Simulation summary

- SbFe3O6 (R3): PET-OMat-S (machine-learned potential) elastic stiffness constant C44 34.47 GPa, VRH Poisson's ratio 0.351, polycrystalline longitudinal sound velocity 6.140 km s⁻¹, polycrystalline shear wave velocity 2.945 km s⁻¹, θD from elastic constants 436.9 K